{"compound": "Si(100)-(2×1) with one OH and one H on each dimer (OH all on the same side of the row) and adsorbed CH3", "system": "molecular adsorption, coverage 0.85 nm⁻²", "method": "r2SCAN+rVV10", "remark": "a self-trapped state could be lower; the gap nearly closes, so it's sensitive to the cell and method; at best metastable, as a reacted form is lower in r2SCAN+rVV10; a bond of the surface opens", "closest bonding distance of adsorbate C to surface Si [Å]": 1.87, "largest C-H bond length change upon adsorption [Å]": 0.016}